## Ag2 Al1 B1 S4 in I-4, #82
perturbation theory (r2SCAN) results
electronic permittivity, as AMSET was given it: 6.1

## ordered Mg2Ge0.5Si0.5 in R-3m, #166
perturbation theory (r2SCAN) results
electronic permittivity, as AMSET was given it: 12.8

## Na2AgP in Cmcm
perturbation theory (r2SCAN) results
electronic permittivity, as AMSET was given it: 8.7

## P4 Sr3 in Fdd2, #43
perturbation theory (r2SCAN) results
electronic permittivity, as AMSET was given it: 8.3

## Bi5 Cs1 S8 in C2/m, #12
perturbation theory (r2SCAN) results
electronic permittivity, as AMSET was given it: 9.3

## Ag2 In2 S1 Te3 in C2, #5, temperature: 600, bands: hse06, carriers: electrons, doping: 19
perturbation theory (r2SCAN) results
electronic permittivity, as AMSET was given it: 9.0

## S2 Se1 Zn3 in Fdd2, #43
perturbation theory (r2SCAN) results
electronic permittivity, as AMSET was given it: 5.7

## ordered InSe0.75S0.25 in Cm, #8, temperature: 900, bands: hse06, carriers: electrons, doping: 19
perturbation theory (r2SCAN) results
electronic permittivity, as AMSET was given it: 7.0

## Fe1 Si1 W1 in F-43m, #216
perturbation theory (r2SCAN) results
electronic permittivity, as AMSET was given it: 25.8

## B3 O6 Sc1 in C2, #5
perturbation theory (r2SCAN) results
electronic permittivity, as AMSET was given it: 2.8

## Mg2Si in Fm-3m
perturbation theory (r2SCAN) results
electronic permittivity, as AMSET was given it: 12.7

## Ag2 Cd1 S4 Si1 in Pmn2_1, #31
perturbation theory (r2SCAN) results
electronic permittivity, as AMSET was given it: 5.8

## Ge1 N4 Si1 Zn2 in P2_1, #4
perturbation theory (r2SCAN) results
electronic permittivity, as AMSET was given it: 5.1

## K4 O21 Te2 U5 in P-1, #2
perturbation theory (r2SCAN) results
electronic permittivity, as AMSET was given it: 3.7

## Bi1 F1 Se2 Sr1 in P2_1/m, #11, temperature: 900, bands: hse06, carriers: electrons, doping: 19
perturbation theory (r2SCAN) results
electronic permittivity, as AMSET was given it: 12.8

## O1 S1 Zn2 in I-42d, #122
perturbation theory (r2SCAN) results
electronic permittivity, as AMSET was given it: 5.2

## Cu1 In2 Li1 Te4 in I-4, #82
perturbation theory (r2SCAN) results
electronic permittivity, as AMSET was given it: 8.8

## Bi1 Ge1 Na1 Te3 in P3m1, #156
perturbation theory (r2SCAN) results
electronic permittivity, as AMSET was given it: 17.5

## Cs1 Cu1 La2 Se4 in Cmcm, #63
perturbation theory (r2SCAN) results
electronic permittivity, as AMSET was given it: 6.2

## ordered Bi2Te2.5S0.5 in R-3m, #166, temperature: 600, bands: hse06, carriers: holes, doping: 19
perturbation theory (r2SCAN) results
electronic permittivity, as AMSET was given it: 20.6

## chalcopyrite AgGaSe2 in I-42d, #122
perturbation theory (r2SCAN) results
electronic permittivity, as AMSET was given it: 7.7

## Ag1 As1 Ga2 Se2 in I-4m2, #119
perturbation theory (r2SCAN) results
electronic permittivity, as AMSET was given it: 9.5

## Cd2 Hg1 Te3 in Cmc2_1, #36
perturbation theory (r2SCAN) results
electronic permittivity, as AMSET was given it: 8.7

## In4 P6 S18 in P2_1/c, #14
perturbation theory (r2SCAN) results
electronic permittivity, as AMSET was given it: 5.8